Computed values

When Ir<sub>2</sub>SiTa (Cmcm, no. 63) is calculated with r2SCAN meta-GGA, the electrons per atom (filled shells, Ir 5d) is 8.0, the band centre from the Fermi level (filled shells, Ir 5d) is -3.83 eV, the electrons per atom (filled shells, Ta 5d) is 3.9, the band centre from the Fermi level (filled shells, Ta 5d) is -3.36 eV, the electrons per atom (filled shells, Si 3p) is 2.9 and the band centre from the Fermi level (filled shells, Si 3p) is -5.48 eV.
When Rb2Np3ZrO12 (R-3m) is calculated with r2SCAN+U, the electrons per atom (filled shells, Rb 4p) is 6.0, the band centre from the valence band top (filled shells, Rb 4p) is -9.44 eV, the electrons per atom (filled shells, Np 6d) is 1.6, the band centre from the valence band top (filled shells, Np 6d) is -3.09 eV, the electrons per atom (filled shells, Np 5f) is 3.5 and the band centre from the valence band top (filled shells, Np 5f) is -1.31 eV.
When C<sub>3</sub>Ga<sub>3</sub>Hf<sub>4</sub>Ta<sub>2</sub> (C2/c, no. 15) is calculated with r2SCAN meta-GGA, the electrons per atom (filled shells, Hf 5d) is 2.9, the band centre from the Fermi level (filled shells, Hf 5d) is -3.08 eV, the electrons per atom (filled shells, Ta 5d) is 3.8, the band centre from the Fermi level (filled shells, Ta 5d) is -3.20 eV, the electrons per atom (filled shells, Ga 4s) is 1.2 and the band centre from the Fermi level (filled shells, Ga 4s) is -6.33 eV.
When CrO<sub>6</sub>Sr<sub>2</sub>W (I4/mmm, no. 139) is calculated with r2SCAN+U, the electrons per atom (filled shells, Cr 3d) is 4.1, the band centre from the valence band top (filled shells, Cr 3d) is -4.29 eV, the electrons per atom (filled shells, W 5d) is 3.3, the band centre from the valence band top (filled shells, W 5d) is -6.20 eV, the electrons per atom (filled shells, O 2p) is 5.1 and the band centre from the valence band top (filled shells, O 2p) is -5.16 eV.
We ran r2SCAN meta-GGA on Fe2NiPt9 (P4/mmm) and found that its electrons per atom (filled shells, Fe 3d) is 6.4, its band centre from the Fermi level (filled shells, Fe 3d) is -4.12 eV, its electrons per atom (filled shells, Ni 3d) is 8.7, its band centre from the Fermi level (filled shells, Ni 3d) is -1.72 eV, its electrons per atom (filled shells, Pt 5d) is 9.0 and its band centre from the Fermi level (filled shells, Pt 5d) is -3.68 eV.
When Co6Zn2CN (P4/mmm) is calculated with r2SCAN meta-GGA, the electrons per atom (filled shells, N 2p) is 4.3 and the band centre from the Fermi level (filled shells, N 2p) is -7.04 eV.
When Ca2Pd2Si (C2/c) is calculated with r2SCAN meta-GGA, the electrons per atom (filled shells, Pd 4d) is 9.5, the band centre from the Fermi level (filled shells, Pd 4d) is -3.57 eV, the electrons per atom (filled shells, Si 3p) is 3.4 and the band centre from the Fermi level (filled shells, Si 3p) is -3.03 eV.
We ran r2SCAN meta-GGA on Ga<sub>3</sub>MnTi<sub>4</sub> (Pmm2, no. 25) and found that its electrons per atom (filled shells, Ti 3d) is 2.9, its band centre from the Fermi level (filled shells, Ti 3d) is -1.47 eV, its electrons per atom (filled shells, Mn 3d) is 5.7, its band centre from the Fermi level (filled shells, Mn 3d) is -2.68 eV, its electrons per atom (filled shells, Ga 4s) is 1.1 and its band centre from the Fermi level (filled shells, Ga 4s) is -6.91 eV.
We ran r2SCAN meta-GGA on CoLa<sub>4</sub> (I4<sub>1</sub>/amd, no. 141) and found that its electrons per atom (filled shells, La 5d) is 2.3, its band centre from the Fermi level (filled shells, La 5d) is -1.26 eV, its electrons per atom (filled shells, La 4f) is 0.1, its band centre from the Fermi level (filled shells, La 4f) is -1.31 eV, its electrons per atom (filled shells, Co 3d) is 7.9 and its band centre from the Fermi level (filled shells, Co 3d) is -1.99 eV.
We ran r2SCAN meta-GGA on Ba3Dy2O5Cl2 (I4/mmm) and found that its electrons per atom (filled shells, Ba 5p) is 5.9, its band centre from the valence band top (filled shells, Ba 5p) is -11.31 eV, its electrons per atom (filled shells, Dy 5d) is 1.4, its band centre from the valence band top (filled shells, Dy 5d) is -1.94 eV, its electrons per atom (filled shells, O 2p) is 5.1 and its band centre from the valence band top (filled shells, O 2p) is -1.25 eV.
We ran r2SCAN meta-GGA on Tb3Cu4Si4 (Immm) and found that its electrons per atom (filled shells, Tb 5d) is 2.4, its band centre from the Fermi level (filled shells, Tb 5d) is -2.75 eV, its electrons per atom (filled shells, Cu 3d) is 9.7, its band centre from the Fermi level (filled shells, Cu 3d) is -3.40 eV, its electrons per atom (filled shells, Si 3p) is 3.2 and its band centre from the Fermi level (filled shells, Si 3p) is -2.88 eV.
When Al<sub>4</sub>AuGdGe<sub>2</sub> (R-3m, no. 166) is calculated with r2SCAN meta-GGA, the electrons per atom (filled shells, Al 3p) is 2.0, the band centre from the Fermi level (filled shells, Al 3p) is -4.55 eV, the electrons per atom (filled shells, Ge 4s) is 1.3, the band centre from the Fermi level (filled shells, Ge 4s) is -9.40 eV, the electrons per atom (filled shells, Ge 4p) is 3.2 and the band centre from the Fermi level (filled shells, Ge 4p) is -3.37 eV.
When NbRu<sub>4</sub>Sn<sub>3</sub> (I4/mmm, no. 139) is calculated with r2SCAN meta-GGA, the electrons per atom (filled shells, Sn 5p) is 2.5 and the band centre from the Fermi level (filled shells, Sn 5p) is -4.83 eV.
When Ag<sub>2</sub>Rb<sub>2</sub>SnTe<sub>4</sub> (Fmm2, no. 42) is calculated with r2SCAN+rVV10, the electrons per atom (filled shells, Sn 5p) is 2.3, the electrons per atom (filled shells, Te 5s) is 1.8, the band centre from the valence band top (filled shells, Te 5s) is -10.82 eV, the electrons per atom (filled shells, Te 5p) is 4.7 and the band centre from the valence band top (filled shells, Te 5p) is -2.12 eV.
When Au<sub>7</sub>Ga<sub>5</sub>Y (Imm2, no. 44) is calculated with r2SCAN meta-GGA, the electrons per atom (filled shells, Ga 4p) is 2.4 and the band centre from the Fermi level (filled shells, Ga 4p) is -4.61 eV.
We ran r2SCAN meta-GGA on AgMgZnZr (F-43m, no. 216) and found that its electrons per atom (filled shells, Zr 4d) is 3.7, its band centre from the Fermi level (filled shells, Zr 4d) is -2.08 eV, its electrons per atom (filled shells, Ag 4d) is 9.7, its band centre from the Fermi level (filled shells, Ag 4d) is -5.67 eV, its electrons per atom (filled shells, Zn 3d) is 9.9 and its band centre from the Fermi level (filled shells, Zn 3d) is -7.56 eV.
We ran r2SCAN meta-GGA on Fe<sub>6</sub>Sn<sub>6</sub>Ti (P6/mmm, no. 191) and found that its electrons per atom (filled shells, Ti 3d) is 3.1, its band centre from the Fermi level (filled shells, Ti 3d) is -1.24 eV, its electrons per atom (filled shells, Fe 3d) is 6.8, its band centre from the Fermi level (filled shells, Fe 3d) is -2.82 eV, its electrons per atom (filled shells, Sn 5s) is 1.5 and its band centre from the Fermi level (filled shells, Sn 5s) is -7.98 eV.
We ran r2SCAN+rVV10 on ordered TlIn<sub>0.5</sub>Ga<sub>0.5</sub>Br<sub>2</sub> (P2/m, no. 10) and found that its electrons per atom (filled shells, Tl 6s) is 1.9, its band centre from the valence band top (filled shells, Tl 6s) is -4.75 eV, its electrons per atom (filled shells, Tl 6p) is 0.8, its electrons per atom (filled shells, In 5s) is 1.9, its band centre from the valence band top (filled shells, In 5s) is -2.84 eV and its electrons per atom (filled shells, In 5p) is 0.9.
When C18H12BrNO3 (P1) is calculated with r2SCAN+rVV10, the electrons per atom (filled shells, N 2p) is 1.9, the band centre from the valence band top (filled shells, N 2p) is -8.45 eV, the electrons per atom (filled shells, Br 4p) is 5.0 and the band centre from the valence band top (filled shells, Br 4p) is -2.81 eV.
When Al<sub>4</sub>Ge<sub>2</sub>NiSr<sub>2</sub> (I4/mmm, no. 139) is calculated with r2SCAN meta-GGA, the electrons per atom (filled shells, Ge 4p) is 3.6 and the band centre from the Fermi level (filled shells, Ge 4p) is -2.89 eV.
We ran r2SCAN meta-GGA on O<sub>6</sub>SnSr<sub>4</sub> (R-3c, no. 167) and found that its electrons per atom (filled shells, Sn 5s) is 0.7, its band centre from the valence band top (filled shells, Sn 5s) is -5.45 eV, its electrons per atom (filled shells, Sn 5p) is 0.9, its band centre from the valence band top (filled shells, Sn 5p) is -2.82 eV, its electrons per atom (filled shells, O 2p) is 5.3 and its band centre from the valence band top (filled shells, O 2p) is -1.13 eV.
When Ga<sub>2</sub>GeO<sub>6</sub>Sr (C2/c, no. 15) is calculated with r2SCAN meta-GGA, the electrons per atom (filled shells, Ge 4p) is 1.0, the band centre from the valence band top (filled shells, Ge 4p) is -4.14 eV, the electrons per atom (filled shells, O 2p) is 5.0 and the band centre from the valence band top (filled shells, O 2p) is -2.12 eV.
We ran r2SCAN meta-GGA on BiPtS (P213) and found that its electrons per atom (filled shells, S 3p) is 4.6 and its band centre from the Fermi level (filled shells, S 3p) is -4.39 eV.
When FePaOsO6 (C2/c) is calculated with r2SCAN+U, the electrons per atom (filled shells, Os 5d) is 5.3, the band centre from the valence band top (filled shells, Os 5d) is -4.60 eV, the electrons per atom (filled shells, O 2p) is 4.8 and the band centre from the valence band top (filled shells, O 2p) is -4.04 eV.
We ran r2SCAN meta-GGA on IrO<sub>7</sub>Sr<sub>3</sub>Ti (I4mm, no. 107) and found that its electrons per atom (filled shells, Ti 3d) is 2.0, its band centre from the Fermi level (filled shells, Ti 3d) is -4.79 eV, its electrons per atom (filled shells, Ir 5d) is 6.7, its band centre from the Fermi level (filled shells, Ir 5d) is -4.20 eV, its electrons per atom (filled shells, O 2p) is 5.1 and its band centre from the Fermi level (filled shells, O 2p) is -3.95 eV.
We ran r2SCAN meta-GGA on PdPtAuZn (F-43m) and found that its electrons per atom (filled shells, Zn 3d) is 10 and its band centre from the Fermi level (filled shells, Zn 3d) is -7.22 eV.
We ran r2SCAN meta-GGA on Cs<sub>2</sub>O<sub>6</sub>SrTe<sub>2</sub> (R-3m, no. 166) and found that its electrons per atom (filled shells, O 2p) is 5.1 and its band centre from the valence band top (filled shells, O 2p) is -1.79 eV.
When Sb<sub>3</sub>Sc<sub>3</sub>Zr<sub>2</sub> (P6<sub>3</sub>/mcm, no. 193) is calculated with r2SCAN meta-GGA, the electrons per atom (filled shells, Sb 5p) is 3.8 and the band centre from the Fermi level (filled shells, Sb 5p) is -3.56 eV.
We ran r2SCAN meta-GGA on BeRh<sub>4</sub>Si<sub>2</sub> (P4/mmm, no. 123) and found that its electrons per atom (filled shells, Rh 4d) is 8.4, its band centre from the Fermi level (filled shells, Rh 4d) is -2.96 eV, its electrons per atom (filled shells, Si 3p) is 2.5 and its band centre from the Fermi level (filled shells, Si 3p) is -4.57 eV.
We ran r2SCAN+U on Ba2AgPuO6 (C2/m) and found that its electrons per atom (filled shells, Ag 4d) is 9.7, its band centre from the valence band top (filled shells, Ag 4d) is -2.13 eV, its electrons per atom (filled shells, Ba 5p) is 5.9, its band centre from the valence band top (filled shells, Ba 5p) is -11.60 eV, its electrons per atom (filled shells, Pu 6d) is 1.7 and its band centre from the valence band top (filled shells, Pu 6d) is -4.04 eV.
When PSeSn<sub>4</sub>Te<sub>2</sub> (P2/m, no. 10) is calculated with r2SCAN+rVV10, the electrons per atom (filled shells, Sn 5s) is 1.8, the band centre from the Fermi level (filled shells, Sn 5s) is -6.24 eV, the electrons per atom (filled shells, Sn 5p) is 2.0, the electrons per atom (filled shells, P 3p) is 3.7, the band centre from the Fermi level (filled shells, P 3p) is -3.10 eV and the electrons per atom (filled shells, Te 5s) is 1.8.
When Ti6GaP2 (P-62m) is calculated with r2SCAN meta-GGA, the electrons per atom (filled shells, Ti 3d) is 3.0, the band centre from the Fermi level (filled shells, Ti 3d) is -1.52 eV, the electrons per atom (filled shells, Ga 4s) is 1.2, the band centre from the Fermi level (filled shells, Ga 4s) is -7.01 eV, the electrons per atom (filled shells, Ga 4p) is 2.7 and the band centre from the Fermi level (filled shells, Ga 4p) is -2.31 eV.